First-principles data

r²SCAN+rVV10 predicts that trigonal CaMg₂Bi₂(0001) with a CsCl-type HoHg(110) overlayer (remark: this method failed a lab check: work of separation) has a W_sep of 1.29 J m-2.

r²SCAN+rVV10 with HSE06 band edges gives a CsCl-type NdZn(100)/cubic MgS(100) Schottky contact (remark: this method failed a lab check: a barrier's change between two metals on one substrate; 4f levels left out) an Ec − EF at the interface of 0.870 eV and an EF − Ev at the interface of 2.96 eV.

r²SCAN+rVV10 predicts that trigonal CaCd₂Sb₂(0001) with an orthorhombic YGe(001) overlayer has a smallest cross-interface atomic separation of 2.64 Å and an interface dipole of -0.758 eV.

r²SCAN+rVV10 with HSE06 band edges gives a cubic VH₂(111)/hexagonal AlN(101̄0) Schottky contact (remark: this method failed a lab check: a barrier's change between two metals on one substrate) an Ec − EF at the interface of 2.77 eV and an EF − Ev at the interface of 2.88 eV.

r²SCAN+rVV10 with HSE06 band edges gives a hexagonal Zr(0001)/trigonal SnS₂(0001) Schottky contact (remark: this method failed a lab check: a barrier's change between two metals on one substrate) an Ec − EF at the interface of 0.986 eV and an EF − Ev at the interface of 1.30 eV.

r²SCAN+rVV10 with HSE06 band edges gives orthorhombic Ba₂ZnAs₂(110)/orthorhombic MoO₃(100) a valence band lineup (Ba₂ZnAs₂ measured from MoO₃) of 2.33 eV and a conduction band lineup (Ba₂ZnAs₂ measured from MoO₃) of 0.241 eV.

r²SCAN+rVV10 with HSE06 band edges gives chalcopyrite AgAlTe₂(101)/hexagonal ZnO(112̄0) a valence band lineup (AgAlTe₂ measured from ZnO) of 1.30 eV and a conduction band lineup (AgAlTe₂ measured from ZnO) of 0.742 eV.

HSE06+SOC gives the Ga₀.₈₇₅Al₀.₁₂₅Sb–InAs heterointerface, coherently strained to (001)-oriented InAs a conduction band lineup (InAs measured from Ga0.875Al0.125Sb) of -0.991 eV, a valence band lineup (Ga0.875Al0.125Sb measured from InAs) of 0.558 eV, a computed Eg(Al₀.₁₂₅Ga₀.₈₇₅Sb) of 0.733 eV and a computed Eg(InAs) of 0.300 eV.

r²SCAN+rVV10 with HSE06 band edges predicts that tetragonal Ba₃In₂O₆(001)/cubic Ge(110), lattice match 2 has a valence band lineup (Ba₃In₂O₆ measured from Ge) of -2.50 eV and a conduction band lineup (Ba₃In₂O₆ measured from Ge) of -1.06 eV.

r²SCAN+rVV10 with HSE06 band edges gives a cubic Ti₂C(111)/cubic ZrO₂(111) Schottky contact (remark: this method failed a lab check: a barrier's change between two metals on one substrate) an Ec − EF at the interface of 1.02 eV and an EF − Ev at the interface of 3.98 eV.

r²SCAN+rVV10 gives loellingite FeAs₂(010) with a monoclinic Pt₃Si(101̄) overlayer a smallest cross-interface atomic separation of 2.39 Å and an interface dipole of 0.309 eV.

r²SCAN+rVV10 gives cubic Cu₃NbSe₄(100) with a fcc Cu(100) overlayer (remark: this method failed a lab check: work of separation) a W_sep of 0.993 J m-2.